Calculated properties

According to r²SCAN+D3(BJ), triclinic Pb4H6Cl10Si4 (P-1) (4.5 GPa) has a V/N of 19.6 Å3/atom. At the r2SCAN level, orthorhombic Ta3V3N10 (Amm2) (-0.5% (001) biaxial strain) shows a V/N of 11.7 Å3/atom.